Computed values

zinc-blende InP [No. 216] was studied in HSE06@PBE, where its calculated band gap equals 1.09 eV. In the lab, it shows a band gap of 1.35 eV (300 K).